DFT results

LaFe2PN (space group Cmcm) by r2SCAN -> enthalpy of formation -0.69 eV atom⁻¹